Calculated properties

transition state 2 for aqueous-phase rupture of the Ge–O bond by F⁻ in a Ge(OH)-OGeOH cluster representing GeO, 3 further explicit waters, etchant at 1 mol/L, associative path; at this point: 2 H transfers / ωB97M-V/SMD//B3LYP-D4 / WBI(Ge–O_leaving) 0.73 / net atomic charge of the germanium centre from intrinsic atomic orbitals 0.79 e / IAO-derived partial atomic charge on the O being displaced -0.92 e
intermediate in the aqueous cleavage of the Ge-O bond of Ge(GeH3)2(OH)-OGeH3 (a cluster model of germanium's native oxide) by HCl, 3 further explicit waters, etchant at 1 mol/L, its parts already together, associative path; at this point: adduct / ωB97M-V/SMD//B3LYP-D4 / WBI(Ge–O_leaving) 0.40 / net atomic charge of the germanium centre from intrinsic atomic orbitals 0.79 e / IAO-derived partial atomic charge on the O being displaced -0.79 e / Wiberg bond index (WBI) for the new Ge-Cl bond 0.41
the first transition state in the aqueous cleavage of the Ge-O bond of Ge(OH)3-OSiH3 (a cluster model of SiGe's oxide) by F⁻, no further explicit waters, etchant at 1 mol/L, associative path; at this point: Ge-F forms / ωB97M-V/SMD//B3LYP-D4 / WBI(Ge–O_leaving) 0.72 / net atomic charge of the germanium centre from intrinsic atomic orbitals 1.77 e / IAO-derived partial atomic charge on the O being displaced -0.98 e / Wiberg bond index (WBI) for the incipient Ge–F bond 0.07
first intermediate in the aqueous cleavage of the Ge-O bond of Ge(OH)3-OSiH3 (a cluster model of SiGe's oxide) by water, 4 further explicit waters, in pure water, associative path; at this point: adduct / ωB97M-V/SMD//B3LYP-D4 / WBI(Ge–O_leaving) 0.64 / net atomic charge of the germanium centre from intrinsic atomic orbitals 1.73 e / IAO-derived partial atomic charge on the O being displaced -1.00 e
the fifth transition state in the aqueous cleavage of the Ge-O bond of GeF3-OSi(OH)3 (a cluster model of a silicate of Ge) by HCl, 3 further explicit waters, etchant at 1 mol/L, its parts already together, associative path; at this point: Ge-O breaks / ωB97M-V/SMD//B3LYP-D4 / WBI(Ge–O_leaving) 0.05 / net atomic charge of the germanium centre from intrinsic atomic orbitals 1.70 e / IAO-derived partial atomic charge on the O being displaced -0.89 e
first intermediate in the aqueous cleavage of the Ge-O bond of Ge(OH)3-OSiH3 (a cluster model of SiGe's oxide) by HF, 4 further explicit waters, etchant at 1 mol/L, associative path; at this point: adduct / ωB97M-V/SMD//B3LYP-D4 / WBI(Ge–O_leaving) 0.56 / net atomic charge of the germanium centre from intrinsic atomic orbitals 1.76 e / IAO-derived partial atomic charge on the O being displaced -0.99 e / Wiberg bond index (WBI) for the new Ge-F bond 0.45
the second transition state in the aqueous cleavage of the Ge-O bond of Ge(OH)3-OGe(OH)3 (a cluster model of GeO2) by water, 2 further explicit waters, in pure water, associative path; at this point: 2 H transfers / ωB97M-V/SMD//B3LYP-D4 / WBI(Ge–O_leaving) 0.66 / net atomic charge of the germanium centre from intrinsic atomic orbitals 1.72 e / IAO-derived partial atomic charge on the O being displaced -0.95 e
the first transition state in the aqueous cleavage of the Ge-O bond of Ge(OH)F2-OSiH3 (a cluster model of SiGe's oxide) by F⁻, 3 further explicit waters, etchant at 1 mol/L, associative path; at this point: Ge-O forms / ωB97M-V/SMD//B3LYP-D4 / WBI(Ge–O_leaving) 0.79 / net atomic charge of the germanium centre from intrinsic atomic orbitals 1.90 e / IAO-derived partial atomic charge on the O being displaced -0.97 e